Computed values

| Formula | Case | Functional | Remark | Result |
|---|---|---|---|---|
| diamond (carbon) | substitutional cobalt dopant, charge -1, spin 1, about C3v symmetry, nucleus: C with 3 C at 1.49 to 1.52 Å and 1 Co at 1.76 Å, 1.76 Å from the atom with the most spin, mean of 3 alike | DD-PBE0 on HSE06 geometries | - | isotropic HFCC for ¹³C 3.02 MHz; axial component b of the carbon-13 hyperfine tensor (A∥ = a + 2b) 9.85 MHz; atomic spin population (Voronoi partitioning) 0.151 electrons |
| parallel bilayer of MoSi2N4 midway between AbBcBbA BcCaCcB and AbBcBbA CaAbAaC stacking | under -4% biaxial strain, stacking listed bottom to top, anions in uppercase | r2SCAN+rVV10 | not checked against measurements | energy difference from the AbBcBbA BcCaCcB stacking 9.23 meV per unit cell; interlayer gap Δz between the interfacial atomic planes 3.050 angstrom |
| SnO2 glass | one Kr atom, most favorable site in one cell, center to nearest glass atom 1.43 Å before insertion, shortest contact after insertion 2.61 Å for Kr–O | rev-vdW-DF2 on r2SCAN+rVV10 geometries | not checked against measurements; a learned potential made the glass; bonds of the glass change | E(host + dissolved gas) − E(host) − E(free gas) 2.89 eV |
| reaction Rh(hfac)(CO)2* → Rh(CO)2* + hfac* on Rh(211) precovered with 5.6 Al per nm² | 1.78 nm² cell, hfac: hexafluoroacetylacetonate | harmonic transition-state theory on r2SCAN+rVV10//rev-vdW-DF2 | the same calculation in rev-vdW-DF2 missed its lab check on clean surfaces' barriers; the slab's lower magnetic state isn't used; may be too fast, as any rise to the separated fragments isn't counted; DFT didn't follow the whole path | log10 of the reactive sticking coefficient at 300 °C 0.0 |